Simulation summary

compound; symmetry; method; average electron effective mass [m0]; measured
Bi(SH)S; Pnma; r2SCAN+rVV10; 0.44; -
NaCaZnScSi4O12; No. 5; r²SCAN; 0.47; -
SrAu2(SO4)4; No. 15; r²SCAN; 13.00; -
Cs2MnAuBr6; I4/mmm; r2SCAN+U+rVV10; 0.54; -
K2CdNiF6; No. 225; r2SCAN+U; 0.52; -
BaLaAgTe3; Cmcm; r2SCAN+rVV10; 0.68; -
C8H12O4; No. 2; r2SCAN+rVV10; 7.90; -
In2VBr6; No. 146; r2SCAN+U+rVV10; 5.90; -
C20H20N2O8Zn; No. 2; r2SCAN+rVV10; 4.80; -
Gd2GaSbO7; Imma; r²SCAN; 0.39; -
MoTeSe; No. 186; r2SCAN+rVV10; 0.59; -
Rb2K2CdAs2; No. 166; r2SCAN+rVV10; 0.27; -
Na2CaHfO4; No. 10; r²SCAN; 1.00; -
KTeO2F; No. 14; r²SCAN; 5.20; -
Cs2RbSb2Cl9; No. 164; r2SCAN+rVV10; 0.79; -
Mg4SnSe6; No. 9; r2SCAN+rVV10; 0.31; -
CuPtSbSe3; No. 19; r²SCAN; 0.41; -
indium monotelluride; No. 12; r2SCAN+rVV10; 0.13; InTe (tetragonal, I4/mcm): electron mass = 0.09 m_e
C12H16N2O4S; No. 5; r2SCAN+rVV10; 2.30; -
NaCuHfSe3; No. 62; r²SCAN; 0.76; -
SrAgBeF5; No. 63; r²SCAN; 0.69; -
BaMn2(P2O7)2; No. 2; r2SCAN+U; 2.10; -
TlCaSeI; No. 160; r2SCAN+rVV10; 1.40; -
SnAs4Se7; No. 164; r2SCAN+rVV10; 0.23; -